| Formula | System | Functional | Remark | Fe–O stretching force constant for the nearest O atom [eV/Å²] | Bond-stretching force constant between iron and its 2nd closest oxygen atom [eV/Å²] | Spring constant for stretching between iron and the 3rd closest oxygen atom [eV/Å²] | Fe–Ga stretching force constant for the nearest Ga atom [eV/Å²] |
|---|---|---|---|---|---|---|---|
| beta-gallium oxide | iron interstitial, net charge: +1, number of unpaired electrons: 3 | PBEsol | rough, as an atom is too loosely held to be harmonic | 17.7 | 8.6 | 5.3 | 6.3 |